Hf₃Zr₂TiAu₃Cu₃ (Cmm2, orthorhombic) by vdW-DF-cx (remark: doubtful: it includes the strain energy of another functional's geometry) -> excess enthalpy over a mechanical mixture of P4mm HfTiAuCu and P4mm HfZrAuCu 8.817 meV atom⁻¹